Y2TaNbN4O2 in C2, no. 5 by vdW-DF2 -> mean atomic volume 13.3 A^3/atom
CsKPdH2 in I4mm, no. 107 by PBEsol -> hole effective mass (harmonic mean over directions) 1.720 mₑ, Hill shear modulus 5.67 GPa, polycrystalline Young's modulus (Hill) 14.96 GPa, elastic stiffness coefficient c11 28.33 GPa, elastic stiffness coefficient c12 13.37 GPa
Ag2GaBS4 in I-4, no. 82, (100) slab, film 5.5 angstroms in thickness by r2SCAN+rVV10 -> surface energy per unit area 0.72 J m⁻²
ordered MoS1.5Te0.5 in C2/m, no. 12, neutral molybdenum on the tellurium site, 24 atoms per supercell by optB86b-vdW -> total spin magnetic moment of the cell 2 μ_B, largest local magnetic moment (spin contribution) 1.769 μ_B
scandium monoxide in R-3m, no. 166, (10-10) slab, film 9.5 angstroms in thickness by r2SCAN -> surface energy per unit area 1.29 J m⁻²
Sc5In2AlN8 in C222, no. 21, carbon substitutional on nitrogen (next to 1 Al, 1 In and 4 Sc), substituted fraction x = 1/16 by PBEsol -> substitution energy E_sub 3.80 eV
MnAlSi in I4mm, no. 107 by optPBE-vdW -> mean atomic volume 12.3 A^3/atom
iron monoboride in P-6m2, no. 187 by PBEsol+DMFT -> max. long-lived d moment (PM state) 0.184 μ_B, maximum instantaneous local moment of a d shell 1.638 μ_B, mass enhancement m*/m 1.393
SrIn2N2 in P63/mmc, no. 194, (11-20) slab, film 3.5 angstroms in thickness by HSE06 -> calculated VBM–CBM gap 1.37 eV
IrRh3Cu3 in P63/m by r2SCAN -> calculated VBM–CBM gap 0.00 eV
TiV2 in P63/mmc, no. 194, (10-10) slab, film 4.3 angstroms in thickness by r2SCAN -> work function Φ 4.01 eV
AuSnSbTe3 in P21/m, no. 11, bismuth substitutional on tellurium (next to 3 Au, 1 Sb and 2 Sn), substituted fraction x = 1/12 by PBEsol -> calculated HOMO-LUMO energy gap ΔEHL 0.000 eV
Ba2Y2Ge2O in I4/mmm, no. 139, (100) slab, film 11.6 angstroms in thickness by HSE06 -> calculated VBM–CBM gap 0.00 eV
SrSnS2 in Pmn21, no. 31, (010) slab, film 11.8 angstroms in thickness by WC -> electron affinity (EA) 2.03 eV
FeCoPt6Cu8 in P-1, no. 2 by HSE06 (remark: doubtful: it includes the strain energy of another functional's geometry) -> E_mix (ref. CoPt3Cu4 and FePt3Cu4, both C2/m) -5.017 meV/atom
Hf5C4N in C2/m, no. 12, (110) slab, film 12.3 angstroms in thickness by r2SCAN -> work function Φ 3.59 eV
InGa3Te2Se2 in P3m1, neutral Ga-on-Te antisite (site 1 of 4), 48-atom cell by LDA -> calculated HOMO-LUMO energy gap ΔEHL 0.000 eV
Ti2HgBr4 in C2/m, neutral Ti vacancy, 28-atom cell by AM05 (remark: doubtful: a missing or small moment may come from starting with too little spin, or none) -> total spin magnetic moment of the cell 0.001 μ_B, largest local magnetic moment (spin contribution) 0.001 μ_B
PtCuGa4 in P4/mmm, no. 123, (101) slab, film 13.5 angstroms in thickness by WC -> average DOS within approximately ±0.2 eV of the Fermi level 0.372 states/eV per atom
Ca4LaSe5, thin (001)-oriented layer, ~15 Å slab cut parallel to {100} of the cubic parent structure, with Mg occupying the outermost Ca sites by SG4 -> calculated VBM–CBM gap 0.00 eV
BC8 silicon, molybdenum on a lattice site, substituted fraction x = 1/64 by r2SCAN+rVV10 -> substitution energy E_sub 1.89 eV
ordered Hf0.5Zr0.5Cr2 in F-43m, no. 216, scandium substitutional on hafnium, substituted fraction x = 1/4 by rMS-RPBEl -> substitution energy E_sub 0.79 eV
AgCu8 in R-3, no. 148, (10-11) slab, film 3.8 angstroms in thickness by r2SCAN (remark: doubtful) -> work function Φ 4.42 eV
MgB in R-3m, (11-20) surface, 7.8 Å film by LDA (remark: doubtful: it includes the strain energy of another functional's geometry) -> surface energy per unit area 1.77 J m⁻²